Computed values

orthorhombic Na2ZnH4 (space group No. 70) / r2SCAN / compression modulus: 25 GPa
CrV2O3 (space group P4/mmm) / PBE / formation energy from the elements: -1.82 eV/atom
tetragonal KAgTe2 (space group No. 127) / HSEsol / computed minimum direct band gap: 1.04 eV / crystal density: 5.06 g cm⁻³ / decomposition energy (negative if stable): 130 meV/atom
Tl2Cu6Zn2Te9 (space group Immm) / r2SCAN / formation energy from the elements: -0.17 eV/atom
μ-W6Fe7 / r2SCAN / crystal density: 14.41 g cm⁻³ / decomposition energy (negative if stable): 129 meV/atom / cohesive energy: 6.06 eV/atom / total density of states (TDOS) at E_F: 0.90 per eV per atom
TlAs4O6F (space group P1) / rev-vdW-DF2 / formation energy from the elements: -1.31 eV/atom
PbSiF6 (space group R-3m) / r2SCAN / crystal density: 6.01 g cm⁻³ / decomposition energy (negative if stable): -54 meV/atom / cohesive energy: 4.75 eV/atom
hexagonal Mn2NiBe3 (space group No. 194) / r2SCAN / crystal density: 5.42 g cm⁻³ / decomposition energy (negative if stable): -63 meV/atom / cohesive energy: 4.09 eV/atom / total density of states (TDOS) at E_F: 0.04 per eV per atom
orthorhombic MgOsGe2 (space group No. 63) / r2SCAN, harmonic / lowest optical phonon frequency ω_opt(Γ) in r2SCAN (< 0 if imaginary): 110 cm^-1 / largest vibrational wavenumber at the Brillouin-zone centre (r2SCAN, LO shift omitted): 315 cm^-1 / lowest r2SCAN vibrational frequency among modes that double the unit cell (negative for an imaginary mode): 64 cm^-1 / frequency of the most unstable phonon mode from r2SCAN (negative, or 0 if all modes are stable): 0 cm^-1 / ω_max (r2SCAN): 339 cm^-1 / average phonon frequency (r2SCAN): 187 cm^-1
trigonal CrMnFe2 (space group No. 164), no spin / PBE / crystal density: 8.48 g cm⁻³ / cohesive energy: 4.33 eV/atom / total density of states (TDOS) at E_F: 1.10 per eV per atom
trigonal Cd3AsI3 (space group No. 156) / r2SCAN+rVV10 / V/N: 34.5 Å^3/atom
cubic TlAsTe2 (space group No. 227) / r2SCAN+rVV10 / crystal density: 7.45 g cm⁻³ / decomposition energy (negative if stable): 36 meV/atom / cohesive energy: 2.71 eV/atom